Computed values

monoclinic VRhTe4 (#8)
functional: r²SCAN+rVV10
elastic constant (C46): -14.1 GPa

hexagonal GaZnCa (#187)
functional: r²SCAN
reflectance (450 nm): 45 %
reflectance (550 nm): 60 %
reflectance (633 nm): 73 %
reflectance (650 nm): 73 %

hexagonal AlEu3Na3P4 (#186)
functional: r²SCAN
field gradient Vzz (Na): 1.20 ×10²¹ V/m²
field gradient's asymmetry (Na): 0.93
quadrupole coupling size (Na): 3.03 MHz
highest NQR line (Na): 1.72 MHz
field gradient Vzz (Eu): -7.43 ×10²¹ V/m²
field gradient's asymmetry (Eu): 0.70

trigonal Ni6BaB4 (#164)
functional: r²SCAN
quadrupole coupling size (Ni): 6.86 MHz
highest NQR line (Ni): 3.81 MHz